| crystal | symmetry | case | functional | result | expt. |
|---|---|---|---|---|---|
| tetragonal CoFeNbMg | P4/mmm | (2+2) SL | DFT (r2SCAN) | density of states within about 0.4 eV of the Fermi level 0.462 states/eV per atom; shear modulus (Hill average) 98.59 GPa; Young's modulus (Hill average) 249.7 GPa; Poisson's ratio (Hill average) 0.266; longitudinal speed of sound in a polycrystal 6.555 km/s; transverse speed of sound in a polycrystal 3.700 km/s | - |
| monoclinic Pb3Sn3Se2Te4 | Pm | - | DFT (PBEsol) | computed band gap 0.00 eV | - |
| hexagonal BiInMnHf6 | P-6 | - | DFT (LDA) | density of states within about 0.4 eV of the Fermi level 0.961 states/eV per atom | - |
| triclinic Sr2Sb2O4BrCl | P-1 | (2+2) SL | MACE-MPA-0 (machine-learned potential) | shear modulus (Hill average) 18.82 GPa; Young's modulus (Hill average) 47.86 GPa; Poisson's ratio (Hill average) 0.271; longitudinal speed of sound in a polycrystal 3.673 km/s; transverse speed of sound in a polycrystal 2.058 km/s; elastic Debye temperature 242.1 K | - |
| monoclinic Co2SiGe | C2/m | (2+2) SL | hybrid DFT (HSE06) | density of states within about 0.4 eV of the Fermi level 0.327 states/eV per atom | - |
| tetragonal Zn2CoMn | P4/mmm | - | DFT (PBEsol) | density of states within about 0.4 eV of the Fermi level 0.690 states/eV per atom; spin polarisation near the Fermi level -47.41 %; largest spin moment on one atom 3.044 μB; orbital moment of the most magnetic element 0.015 μB; shear modulus (Hill average) 56.63 GPa; Young's modulus (Hill average) 150.2 GPa | - |
| AlAg | P-3m1 | 4 + 4 superlattice | hybrid DFT (HSE06) | bulk modulus 87 GPa | - |
| hexagonal AlTi2O | P6_3/mmc | - | r2SCAN+D3(BJ) | formation energy -1.64 eV per atom | - |
| CdHgS2 | P4/mmm | 1 + 1 superlattice | MS-B86bl | density of states within about 0.4 eV of the Fermi level 0.230 states/eV per atom | - |
| orthorhombic InAu | Pnma | - | DFT (r2SCAN) | density of states within about 0.4 eV of the Fermi level 0.299 states/eV per atom | - |
| tetragonal NdSeF | P4/nmm | - | hybrid DFT (HSE06) | largest spin moment on one atom 2.846 μB | - |
| hexagonal AlKO2 | P6_3/mmc | - | DFT (PBEsol) | computed band gap 4.53 eV | - |
| Heusler Co2MnSi | - | - | PBEsol+DMFT | computed band gap 0.00 eV | band gap 0 eV (full-Heusler, metallic, no gap) |
| monoclinic HgIn4SeTe2 | P2/m | - | DFT (LDA) | density of states within about 0.4 eV of the Fermi level 0.391 states/eV per atom | - |
| trigonal CuNiLaNaAs2 | P3m1 | (1+1) SL | r2SCAN+rVV10 | formation energy -0.75 eV per atom | - |
| cubic LiCu3 | Pm-3m | - | MACE-MPA-0 (machine-learned potential) | formation energy -0.03 eV per atom | - |